formula & system & method & remark & initial-state O 1s binding-energy shift (relative to its element's mean in the defect-free film) [eV] & initial-state O 1s binding-energy shift (relative to the same atom without the defect) [eV] \\
\hline
a-InGaZnO4 & O atom (bonded to 3 In; 3.34 Å from the defect) at an O vacancy (charge +2; the missing O was bonded to 1 In, 1 Ga and 1 Zn; nearest metals Zn at 2.3 Å, In at 2.6 Å, Ga at 2.7 Å, Zn at 3.2 Å and In at 3.4 Å) & r²SCAN & not checked against measurements; a learned potential made the glass; without the cell's charged background, about 0.2 eV higher per unit of positive charge; with the core hole its sign may differ & -0.16 & 0.04 \\